[r2SCAN+rVV10] orthorhombic Bi3 Rh1 (Pnma, #62), (001) surface: surface energy σ = 0.4 J/m2
[r2SCAN] tetragonal Nb1 Re2 Ta2 (I4/mmm, #139), (107) surface: surface energy σ = 3.3 J/m2
[PBEsol] Ba2SbO4 (I4/mmm), (110) surface (remark: perhaps lowered by a distortion): surface energy σ = 0.2 J/m2
[r2SCAN] monoclinic Bi4 O9 Sr3 (Cc, #9), (11-1) surface: surface energy σ = 0.5 J/m2
[r2SCAN+rVV10] InSb-IV (Cmcm), (001) surface: surface energy σ = 0.5 J/m2
[r2SCAN+rVV10] tetragonal Ir1 Rh1 Te2 Y2 (I-42d, #122), (102) surface: surface energy σ = 1.2 J/m2
[r2SCAN] rhombohedral B3 Cr1 (R-3m, #166), (01-15) surface, no spin: surface energy σ = 2.7 J/m2
[r2SCAN+rVV10] CaCo2SiO6 (C2/m), (131) surface, no spin: surface energy σ = 1.5 J/m2